{"compound": "C8Rb", "space_group": "P6/mmm", "system": "(10-10)-oriented surface, 4.3 Å film", "method": "LDA", "remark": "doubtful: it includes the strain energy of another functional's geometry", "surface energy per unit area [J m⁻²]": 2.97}
{"compound": "HfIrSi2", "space_group": "Pmn21", "system": "(100) surface, 6.1 Å film", "method": "revPBE", "remark": "doubtful: it includes the strain energy of another functional's geometry", "surface energy per unit area [J m⁻²]": 1.35}
{"compound": "CoNi2Si6", "space_group": "Immm", "system": "(110)-oriented surface, 12.3 Å film", "method": "MACE-MPA-0 (machine-learned potential)", "surface energy per unit area [J m⁻²]": 1.27}
{"compound": "Fe3Ge", "space_group": "Pm-3m", "system": "(111) surface, 4.2 Å film", "method": "PET-OMat-S (machine-learned potential)", "surface energy per unit area [J m⁻²]": 1.58}
{"compound": "CoB", "space_group": "Pnma", "system": "(100) surface, 5.1 Å film", "method": "PBEsol", "surface energy per unit area [J m⁻²]": 3.47}
{"compound": "B2 RuTi", "system": "(110)-oriented surface, 10.9 Å film", "method": "revPBE", "remark": "doubtful: it includes the strain energy of another functional's geometry", "surface energy per unit area [J m⁻²]": 2.48}
{"compound": "monoclinic KO3Cl", "space_group": "P21/m", "system": "(010) surface, 8.4 Å film", "method": "MACE-MPA-0 (machine-learned potential)", "surface energy per unit area [J m⁻²]": 0.30}
{"compound": "LiAgCo2O4", "space_group": "C2/m", "system": "(010) surface, 5.7 Å film", "method": "PBE", "remark": "doubtful: it includes the strain energy of another functional's geometry", "surface energy per unit area [J m⁻²]": 1.15}
{"compound": "Ag2BrCl2Li", "space_group": "P3m1", "system": "(11-20)-oriented surface, 7.7 Å film", "method": "PET-OMat-S (machine-learned potential)", "surface energy per unit area [J m⁻²]": 0.01}
{"compound": "CdHg2Te5Zn2", "space_group": "Cm", "system": "(010)-oriented surface, 6.6 Å film", "method": "PBE", "remark": "doubtful: it includes the strain energy of another functional's geometry", "surface energy per unit area [J m⁻²]": 0.25}
{"compound": "MnP-type PdSi", "system": "(100)-oriented surface, 8.4 Å film", "method": "PET-OMat-S (machine-learned potential)", "surface energy per unit area [J m⁻²]": 1.38}
{"compound": "AlFe", "space_group": "Pm-3m", "system": "(110)-oriented surface, 8.2 Å film", "method": "PBEsol", "remark": "doubtful: it includes the strain energy of another functional's geometry", "surface energy per unit area [J m⁻²]": 2.26}
{"compound": "GeNi2", "space_group": "P63/mmc", "system": "(11-20)-oriented surface, 7.9 Å film", "method": "PET-OMAD-S (machine-learned potential)", "surface energy per unit area [J m⁻²]": 1.40}
{"compound": "hexagonal CdTe", "system": "(11-20)-oriented surface, 4.6 Å film", "method": "PBEsol", "surface energy per unit area [J m⁻²]": 0.22}
{"compound": "AuCu3-type Ga3Lu", "system": "(111)-oriented surface, 9.8 Å film", "method": "PBE", "surface energy per unit area [J m⁻²]": 0.92}
{"compound": "PbSb2O6", "space_group": "P-31m", "system": "(11-20) surface, 5.4 Å film", "method": "r2SCAN", "remark": "doubtful: it includes the strain energy of another functional's geometry", "surface energy per unit area [J m⁻²]": 0.98}